[r²SCAN] CrS₂ in Fd-3m, #227: R at λ = 450 nm = 36 %, R at λ = 550 nm = 25 %, R at λ = 633 nm = 23 %, R at λ = 650 nm = 23 %
[r²SCAN] PtCuAl in Fdd2, #43: R at λ = 450 nm = 50 %, R at λ = 550 nm = 52 %, R at λ = 633 nm = 57 %, R at λ = 650 nm = 58 %
[r²SCAN] Ir2CrGa in P4/mmm: R at λ = 450 nm = 57 %, R at λ = 550 nm = 52 %, R at λ = 633 nm = 55 %, R at λ = 650 nm = 55 %
[r²SCAN] CaLa₂Pd₄Ge₃ in P-4m2, #115: R at λ = 450 nm = 41 %, R at λ = 550 nm = 44 %, R at λ = 633 nm = 47 %, R at λ = 650 nm = 48 %
[r²SCAN] Ni₂PdSe₄ in Fd-3m, #227: R at λ = 450 nm = 49 %, R at λ = 550 nm = 55 %, R at λ = 633 nm = 59 %, R at λ = 650 nm = 60 %
[r²SCAN] Sc₄Ru₂RhIn in R-3m, #166: R at λ = 450 nm = 38 %, R at λ = 550 nm = 42 %, R at λ = 633 nm = 50 %, R at λ = 650 nm = 51 %
[r²SCAN] La₂Pd₃Al₂ in Cmcm, #63: R at λ = 450 nm = 47 %, R at λ = 550 nm = 48 %, R at λ = 633 nm = 51 %, R at λ = 650 nm = 53 %
[r2SCAN+rVV10] BaYbCdSbP in Cmc2₁, #36: R at λ = 450 nm = 39 %, R at λ = 550 nm = 37 %, R at λ = 633 nm = 34 %, R at λ = 650 nm = 34 %
[r2SCAN+rVV10] Mg₂InBi₂ in P2₁/m, #11: R at λ = 450 nm = 60 %, R at λ = 550 nm = 57 %, R at λ = 633 nm = 55 %, R at λ = 650 nm = 55 %
[r²SCAN] LaRhGe₃ in I4mm, #107: R at λ = 450 nm = 52 %, R at λ = 550 nm = 53 %, R at λ = 633 nm = 55 %, R at λ = 650 nm = 55 %
[r²SCAN] Ni₄Cu in I4/m, #87: R at λ = 450 nm = 65 %, R at λ = 550 nm = 69 %, R at λ = 633 nm = 71 %, R at λ = 650 nm = 71 %
[r²SCAN] B2 SmRh: R at λ = 450 nm = 40 %, R at λ = 550 nm = 42 %, R at λ = 633 nm = 51 %, R at λ = 650 nm = 52 %